* Zn2Pd9Pt [P4/mmm], Ag substituting for Pd (site 1 of 4), 1 in 36: HSE06 density of states within about 0.4 eV of the Fermi level 0.723 states/eV per atom
* Ti6N [P-31m]: PBEsol calculated band gap 0.00 eV
* GaZr2N [R3m]: PBEsol density of states within about 0.2 eV of the Fermi level 0.403 states/eV per atom, mean Fermi velocity 4.264 10⁵ m/s, shear modulus (Hill average) 94.80 GPa, Young's modulus (Hill average) 236.0 GPa, elastic constant C11 281.5 GPa, elastic constant C12 85.37 GPa
* MoSTe [Imm2], sheet, 2 layers: TASK ionization energy 4.96 eV
* Janus SnSSe, two-dimensional structure, 5 layers: r2SCAN+D3(BJ) mean electron effective mass 0.35 m_e
* Ac2SrS2H4(100) [I4/mmm], 8.3 Å film: PBEsol ionization energy 3.82 eV
* PdGdKO3(100) [C2/m], 6.3 Å film: r2SCAN ionization energy 3.35 eV
* Cu2LaMg(10-10) [P6_3/mmc], 7.9 Å film: PBEsol (remark: doubtful) density of states within about 0.2 eV of the Fermi level 0.723 states/eV per atom
* ZrMoGe [Pnma]: r2SCAN volume 17.5 Å³/atom
* Cr3Mo4 [I4/mmm]: PBEsol density of states within about 0.2 eV of the Fermi level 0.721 states/eV per atom, shear modulus (Hill average) 111.0 GPa, Young's modulus (Hill average) 293.3 GPa, elastic constant C11 473.6 GPa, elastic constant C12 162.8 GPa, elastic constant C13 177.9 GPa
* Zn6Au3PdNi2 [I4mm]: r2SCAN volume 14.0 Å³/atom
* Co3Ag2Al3 [C2], neutral Al-on-Ag antisite (next to 2 Ag, 5 Al and 5 Co), 32-atom cell, from the pure elements: HSE06 (remark: doubtful: it includes the strain energy of another functional's geometry) formation energy -1.00 eV
* Ni3Co [R-3m]: MACE-MPA-0 (machine-learned potential) volume 10.9 Å³/atom
* SnInZn(110) [F-43m], 18.6 Å film: SCAN+rVV10 (remark: doubtful: it includes the strain energy of another functional's geometry) surface energy 0.60 J/m2
* ZrHfS3Te [P2/m], Sc substituting for Hf (4-fold site), 1 in 4: rVV10 substitution energy -0.31 eV
* SnPbSSe(10-10) [R-3m], 4.8 Å film: PBEsol (remark: doubtful: a label or description may not fit the structure that was computed) ionization energy 4.91 eV
* Cs2MnF2Cl4 [I4/mmm], (100) surface, 10.3 Å film: HSE06 mean distance to the nearest neighbour 2.387 Å, distance between the film's outermost nuclei 10.08 Å, shortest distance between two atoms 1.792 Å
* Zn2Ni3Y [Cmmm], Hf substituting for Y, 1 in 6: r2SCAN+SOC density of states within about 0.4 eV of the Fermi level 0.602 states/eV per atom
* TaNb2C3 [C2/m], Si substituting for C (site 1 of 2), 1 in 18: r2SCAN+rVV10 substitution energy 3.54 eV
* ordered Sc3In0.5Ga0.5 [P4/mmm], Sn substituting for Ga, 1 in 4: LDA (remark: doubtful: it includes the strain energy of another functional's geometry) substitution energy -0.49 eV
* Pb6Se5 [C2/m], (010) surface, 19.0 Å film: r2SCAN surface energy 0.35 J/m2
* Mo2WTaSe8 [Cm], neutral antisite Mo on the Se sublattice (site 8 of 8), 24-atom cell: optB88-vdW density of states within about 0.4 eV of the Fermi level 0.133 states/eV per atom
* CoCdMgAs2O8 [P1]: PBEsol formation energy -1.44 eV/atom
* Ga4Rh3 [R-3m], Ir substituting for Rh (14-fold site), 1 in 12: PBEsol substitution energy 0.63 eV